Calculated properties

| formula | space group | case | theory | result |
|---|---|---|---|---|
| SnSSe | P3m1 | ε_biax = +1.6% in the (0001) plane | PBE+D3(BJ) | strain normal to the (0001) plane -1.395 % |
| Mn3AlB | Pm-3m | under an applied pressure of 10 GPa | DFT-PBE | volume 11.2 Å³ per atom |